* Zn₃S₂Te(10-10) (space group No. 186), slab thickness = 10.3 Å: DFT-HSE06 ionization potential 5.10 eV
* IrSbS(010) (space group No. 29), slab thickness = 18.1 Å: SevenNet-l3i5 (machine-learned potential) surface energy 0.82 J/m2
* Hf₅Si₄ (space group No. 162), neutral Hf vacancy defect (8-fold site), 54 atoms/cell: WC density of electronic states g(E) within roughly 0.4 eV on either side of the Fermi level 0.472 states/eV per atom
* AgAl₅ (space group No. 164): DFT-r2SCAN length of lattice vector a 2.859 Å, lattice parameter c 13.68 Å, calculated density 4.161 g/cc, avg. NN distance rNN 2.814 Å, smallest interatomic separation 2.812 Å
* V₄W₅ (space group No. 139): v2-sregTM density of electronic states g(E) within roughly 0.2 eV on either side of the Fermi level 0.767 states/eV per atom
* BaLa₂SnO₆ (space group No. 14), Ti incorporated on the Sn sublattice, substituted fraction x = 1/4: DFT-PBEsol energy of substitution -4.16 eV
* Sr₄Ti₄O₁₁ (space group No. 25), neutral Sr vacancy defect (site 1 of 4), 38 atoms/cell: DFT-PBEsol density of electronic states g(E) within roughly 0.4 eV on either side of the Fermi level 0.223 states/eV per atom, spin polarization near the Fermi level 23.88 %, cell spin magnetic moment 1.86 Bohr magnetons, maximum spin magnetic moment on a single atom 0.122 Bohr magnetons
* HfCuGeSi (space group P4/nmm): DFT-HSE06 (remark: doubtful: it includes the strain energy of another functional's geometry) ΔEf -0.46 eV atom⁻¹
* Pd₆AuSn₁₂ (space group No. 148), neutral Au-on-Pd antisite defect, 38-atom supercell, referenced to the pure elements: DFT-PBEsol formation energy E_f 0.63 eV
* Sr4SbBr5 (space group C2/m): optB88-vdW (remark: doubtful: it includes the strain energy of another functional's geometry) ΔEf -2.16 eV atom⁻¹
* millerite (NiS), (11-20) surface plane, slab thickness = 4.7 Å: DFT-r2SCAN avg. NN distance rNN 2.205 Å, z_max − z_min of the slab's atomic positions 3.353 Å, smallest interatomic separation 2.196 Å
* Zr₆GaBi (space group No. 200), Y incorporated on the Zr sublattice, substituted fraction x = 1/24: DFT-PBEsol density of electronic states g(E) within roughly 0.4 eV on either side of the Fermi level 1.188 states/eV per atom
* Ag3Cu2 (space group P4/nmm), (101) surface, 8.4 Å film: AM05 density of electronic states g(E) within roughly 0.2 eV on either side of the Fermi level 0.306 states/eV per atom
* roterbärite (CuPdBiSe₃), (001) surface plane, slab thickness = 20.0 Å: PET-OMat-S+D3(BJ) (machine-learned potential) surface energy 0.51 J/m2
* L12 FePd₃, Rh incorporated on the Pd sublattice, substituted fraction x = 1/24: DFT-HSE06 density of electronic states g(E) within roughly 0.4 eV on either side of the Fermi level 0.400 states/eV per atom, spin polarization near the Fermi level -31.26 %, maximum spin magnetic moment on a single atom 3.839 Bohr magnetons
* Mg₅Zn (space group No. 155): DFT-r2SCAN (remark: doubtful) density of electronic states g(E) within roughly 0.4 eV on either side of the Fermi level 0.303 states/eV per atom
* HgZnS2 (space group Pna21), (010) surface, 7.9 Å film: r²SCAN+SOC (remark: doubtful: it includes the strain energy of another functional's geometry) surface energy 0.33 J/m2
* ScZrBi (space group No. 139), neutral Sc vacancy defect, 30-atom supercell, referenced to the pure elements: DFT-r2SCAN formation energy E_f 1.60 eV
* Ge2S3Se (space group Cm), P substituting for S (site 2 of 3), 16.7% P: SCAN+rVV10 theoretical max. energy gap near EF 0.878 eV, theoretical gap between the highest occupied and lowest unoccupied levels 0.878 eV
* InAl₅P₂Bi₃As (space group No. 1): DFT-r2SCAN (remark: doubtful: it includes the strain energy of another functional's geometry) ΔH_mix relative to InAl₅P₂Bi₄ (Cm) and InAl₅P₂As₄ (Cm) 8.760 meV/atom
* Ti₃MoC₃N(11-20) (space group No. 160), slab thickness = 7.6 Å: DFT-HSE06 theoretical band gap 0.00 eV
* TaAu, (101) film, parent-cubic {111} orientation, thickness of about 12 Å, with replacement of the outermost tantalum by zirconium: HISS work function φ 4.19 eV
* La₂RhSi₃ (space group No. 191), Al incorporated on the Si sublattice, substituted fraction x = 1/12: DFT-PBEsol energy of substitution 0.90 eV
* Au₂AgInSb(11-20) (space group No. 156), slab thickness = 6.4 Å: DFT-HSE06 (remark: doubtful: it includes the strain energy of another functional's geometry) surface energy 0.47 J/m2
* BaSrGeAs₂ (space group No. 4): PBEsol+D3(BJ) ΔEf -0.92 eV atom⁻¹
* MgCuSb(10-10) (space group No. 186), slab thickness = 11.2 Å: DFT-HSE06 theoretical band gap 0.00 eV
* LaY₂In₃Se₆ (space group No. 12): DFT-PBEsol (remark: doubtful) CBM effective mass 0.69 m_e
* Pd₄AuIn(100) (space group No. 12), slab thickness = 16.8 Å: MGGAC (remark: doubtful) density of electronic states g(E) within roughly 0.2 eV on either side of the Fermi level 0.425 states/eV per atom
* HfCrP(001) (space group No. 62), slab thickness = 11.2 Å: DFT-r2SCAN (remark: doubtful: it includes the strain energy of another functional's geometry) surface energy 2.23 J/m2
* Sr2Pt2Sb3As (space group Amm2): PET-OMat-S (machine-learned potential) θD from elastic constants 176.5 K
* W₃MoC₄ (space group No. 187): r²SCAN+SOC density of electronic states g(E) within roughly 0.2 eV on either side of the Fermi level 0.154 states/eV per atom
* Co₃Zn (space group No. 187): r²SCAN+rVV10 density of electronic states g(E) within roughly 0.4 eV on either side of the Fermi level 0.729 states/eV per atom, spin polarization near the Fermi level -60.92 %, maximum spin magnetic moment on a single atom 1.926 Bohr magnetons